[DFT (PBEsol)] Fe cluster with 6 atoms on Rh(111), lowest-energy structure lying parallel to the surface: shortest Fe-Fe distance within the cluster = 2.44 Å, shortest distance to a surface Rh atom = 2.39 Å, net Bader charge on the cluster = 1.72 e, net Hirshfeld spin moment on the cluster = 18.6 μB, adhesion energy against the free cluster frozen in this shape (positive if bound) = 16.73 eV
[r2SCAN+rVV10] Fe_3 cluster on 1L-MoTe2, lowest-energy non-flat-lying structure (remark: an atom lies within the surface): shortest Fe-Fe distance within the cluster = 2.12 Å, shortest distance to a surface Mo atom = 2.35 Å, net Bader charge on the cluster = 0.43 e, net Hirshfeld spin moment on the cluster = 7.1 μB, adhesion energy against the free cluster frozen in this shape (positive if bound) = 4.53 eV